{"formula": "Ga7P3As3Sb", "sg": "R3m", "xc": "DFT (PBEsol)", "lowest Γ-point phonon frequency excluding acoustic modes (imaginary reported as negative) [cm⁻¹]": 33.23, "average κL at 300 K [W/(m·K)]": 18.47, "phonon thermal conductivity κph in the plane normal to c at 300 K [W/(m·K)]": 21.67, "c-axis lattice thermal conductivity at 300 K [W/(m·K)]": 12.06, "average lattice thermal conductivity of the isotopically pure crystal at 300 K [W/(m·K)]": 18.89}
{"formula": "NbTa2W3", "sg": "P-3m1", "xc": "rev-vdW-DF2", "average DOS within approximately ±0.2 eV of the Fermi level [states/eV per atom]": 0.750}
{"formula": "TiAs", "sg": "P63/mmc", "case": "+4.5% uniaxial strain along [11-20], other dimensions held", "xc": "DFT (PBEsol)", "intrinsic resistivity at 300 K [μΩ-cm]": 40.6}
{"formula": "Rb3SeO4H", "sg": "P-43m", "xc": "MACE-MPA-0 (machine-learned potential)", "shear modulus (VRH average) [GPa]": 13.52, "Young's modulus (Voigt–Reuss–Hill average) [GPa]": 35.24, "elastic stiffness constant C11 [GPa]": 46.85, "elastic stiffness constant C12 [GPa]": 21.41, "elastic stiffness constant C44 [GPa]": 14.07, "Poisson's ratio νH in the Hill approximation": 0.303}
{"formula": "PbPtSbO6", "sg": "P312", "xc": "HSE06 hybrid DFT", "calculated bandgap energy [eV]": 0.00}
{"formula": "Sc2CuAgSn2S6", "sg": "Cm", "case": "-1% uniaxial strain along [100]", "xc": "DFT (PBEsol)", "mean atomic volume [Å^3/atom]": 20.3}
{"formula": "ordered CsCuTe0.75Se0.25", "sg": "Cm", "xc": "DD-r²SCANH", "calculated bandgap energy [eV]": 3.34}
{"formula": "Ni3Ge", "sg": "P63/mmc", "case": "+1.2% uniaxial strain along [1-100]", "xc": "r²SCAN+rVV10", "mean atomic volume [Å^3/atom]": 11.0}
{"formula": "BiGaSeO6", "sg": "P312", "xc": "DFT (PBEsol)", "remark": "without LO-TO splitting", "ω_max(Γ) [cm⁻¹]": 669}
{"formula": "In2Cu3Ni", "sg": "P-3m1", "xc": "HSE06 hybrid DFT", "remark": "without LO-TO splitting", "ω_max(Γ) [cm⁻¹]": 188}
{"formula": "ZnCuEu2", "sg": "R3m", "xc": "r²SCAN+D3(BJ)", "elastic stiffness constant C12 [GPa]": 35.54, "elastic stiffness constant C13 [GPa]": 16.04, "elastic stiffness constant C33 [GPa]": 28.22, "elastic stiffness constant C44 [GPa]": 9.70, "maximum local spin moment [μB]": 7.032, "Poisson's ratio νH in the Hill approximation": 0.409}
{"formula": "YZn2Ge2", "sg": "P-3m1", "xc": "DFT (PBEsol)", "formation enthalpy [eV per atom]": -0.39}
{"formula": "ordered InAs0.75Sb0.25", "sg": "R3m", "case": "-0.5% biaxial strain in the (0001) plane", "xc": "HSE06 hybrid DFT", "calculated bandgap energy [eV]": 0.00}
{"formula": "Ga7PBi6", "sg": "I-4m2", "xc": "HSE06 hybrid DFT", "formation enthalpy [eV per atom]": -0.06}
{"formula": "InIrFeHf", "sg": "F-43m", "xc": "DFT (PBEsol)", "average DOS within approximately ±0.2 eV of the Fermi level [states/eV per atom]": 0.256, "⟨vF⟩ [10⁵ m/s]": 2.460}
{"formula": "CaMgAu2Sn", "sg": "I-4m2", "xc": "OFR2", "mean atomic volume [Å^3/atom]": 22.4}